{"compound": "isolated Al⁰–I⁰ atom pair", "system": "lowest-lying state found, measured from the free-atom dissociation limit", "method": "scalar-relativistic Hartree-Fock", "remark": "not checked against measurements", "interaction energy (1.2 Å apart) [eV]": 59.68, "interaction energy (1.3 Å apart) [eV]": 41.87, "interaction energy (1.4 Å apart) [eV]": 29.01, "interaction energy (1.5 Å apart) [eV]": 19.58, "interaction energy (1.6 Å apart) [eV]": 12.68, "interaction energy (1.8 Å apart) [eV]": 4.139}
{"compound": "a-SiO2 (4.1 OH/nm²)", "system": "reaction O-H* + RuCp2 → O-Ru(C5H5)* + CpH (RuCp2 = bis(cyclopentadienyl)ruthenium) at a full inhibitor layer of acetic acid (bound by AcOH + OH* → C2H3O2* + H2O; 3.4 per nm²), 1.45 nm² surface unit cell", "method": "r2SCAN+rVV10", "remark": "not checked against measurements; one patch of a glass that a learned potential made; the slab has a lower form", "reaction energy (from the separated reactants to the adsorbed products) [eV]": 1.79}
{"compound": "amorphous Al2O3 with 7.2 OH per nm²", "system": "SiH2Cl2 adsorbed, 1.11 nm² cell, gas at 10 Pa", "method": "transition-state theory on HSE06-D3(BJ)//r2SCAN+rVV10", "remark": "not checked against measurements; includes a surface proton's move; one patch of a glass that a learned potential made; the slab has a lower form", "log10 of the equilibrium fractional coverage by the intact molecule, ignoring reactions (250 °C)": -2.6}
{"compound": "low-density amorphous InGaZnO4 (5.24 g/cm³)", "system": "In atom (bonded to 5 O; 3.88 Å from the defect) at interstitial H (charge -1; as H on metal; nearest metals Zn at 1.6 Å, Zn at 1.7 Å, In at 3.3 Å, Zn at 3.4 Å and Zn at 3.4 Å)", "method": "HSE06 on r2SCAN geometries", "remark": "such values missed their lab check, which had only other elements; a learned potential made the glass; usually not the lowest form at this charge", "quadrupole coupling C_Q of ¹¹⁵In [MHz]": 148}
{"compound": "the reaction cyclo[C(CH2CH2)CHCHCHCH]* → cyclo[C(CHCH2)CHCHCHCH]* + H* on Mo(110)", "method": "r2SCAN+rVV10//rev-vdW-DF2", "remark": "not checked against measurements", "reaction energy (each species adsorbed separately) [eV]": -0.99}
{"compound": "NO/Pt(111)", "method": "optB88-vdW//rev-vdW-DF2", "remark": "the same calculation in rev-vdW-DF2 missed its lab check on binding energies", "harmonic free energy of adsorption at 10 Pa (200 °C) [eV]": -0.73, "harmonic free energy of adsorption at 10 Pa (300 °C) [eV]": -0.48, "harmonic free energy of adsorption at 10 Pa (400 °C) [eV]": -0.23}
{"compound": "the gas-phase ion-pair formation e⁻ + SrBr2 → SrBr⁺ + Br⁻ + e⁻", "method": "r2SCAN-D4//ωB97X-D3(BJ)", "remark": "not checked against measurements", "thermochemical threshold energy at 0 K [eV]": 6.56}
{"compound": "Si-I", "system": "complex formed by substitutional Al and Cr at an interstitial site, q = +1, S = 2, approx. Cs point group", "method": "HSE06", "net spin on all the Al atoms [electrons]": -0.02, "net spin on all the Cr atoms [electrons]": 3.70, "net spin on all the Si atoms [electrons]": 0.32}
{"compound": "SiMe2(NMe2)2 adsorbed on fluorinated monoclinic HfO2(001), with 7.6 bridging F per nm²", "system": "coverage 0.95 per nm², intact", "method": "rev-vdW-DF2//r2SCAN+rVV10", "remark": "not checked against measurements; one of several forms of this termination; the surface is metastable, as it has a lower form", "adsorption energy (negative if bound) [eV]": -1.05}
{"compound": "dissociation of adsorbed CH3C(C)C(CH)CH3 into adsorbed CH3C(C)C(C)CH3 and H on Ru(0001)", "method": "rev-vdW-DF2", "remark": "this method missed its lab check", "activation barrier from the adsorbed reactant [eV]": 0.30}
{"compound": "freestanding (011)-oriented ZrO2 thin film 12 cation layers thick, cut from the ferroelectric orthorhombic Pca2_1 phase", "system": "P ∥ c, 3 H2O(ads) per face and 1 H⁺ transferred (+ face → − face) per 38 Å² cell", "method": "r2SCAN on r2SCAN+rVV10 geometries", "remark": "not checked against measurements; rough, as the bare film leaves this phase", "energy change from the bare film (per cell, taking up H2O, negative if favorable) [eV]": -7.112}
{"compound": "CaSi", "space_group": "No. 63", "system": "vacant Ca site", "method": "r2SCAN", "relaxation volume (192-site supercell) [Å³]": -2.2, "distance from the vacant site to the nearest Si atom [Å]": 3.12}
{"compound": "gas-phase reaction InH2(NiPr2) → InH2(NHiPr) + propene", "method": "ωB97M(2)//PBE0-D3(BJ)", "remark": "not checked against measurements", "activation enthalpy at 298 K (one step) [kJ/mol]": 267.1}
{"compound": "undercoordinated C atom substituting for Si in the topmost layer and bonded only to three C near the boundary between SiO2 and the polar faces of 4H-SiC (model 4)", "system": "0.9 Å into the 4H-SiC from interface 1, the Si face, (0001), of 4H-SiC against SiO2, total charge 0, reaction: among the atoms of C• + NH3, a step that breaks Si-N and forms C-N", "method": "RPBE", "remark": "one path at one site in one model; not checked against measurements", "energy of the initial state relative to the neutral dangling bond alone and NH3 in the gas [eV]": 1.14}
{"compound": "electron-impact fragmentation of Ni(OAc)2 gas into the positive ion Ni(OAc)⁺ and the negative ion OAc⁻", "method": "B2GP-PLYP-D3(BJ)//ωB97X-D3(BJ)", "remark": "not checked against measurements; a ground state's spin is unsure", "thermochemical threshold energy at 0 K [eV]": 8.97}
{"compound": "isolated Se⁰–In⁰ atom pair", "system": "putative electronic ground state", "method": "scalar-relativistic r2SCAN", "energy of the next electron configuration found above the lowest (0.3 Å apart) [eV]": 0.32, "energy of the next electron configuration found above the lowest (0.6 Å apart) [eV]": 0.09, "energy of the next electron configuration found above the lowest (2.2 Å apart) [eV]": 0.98}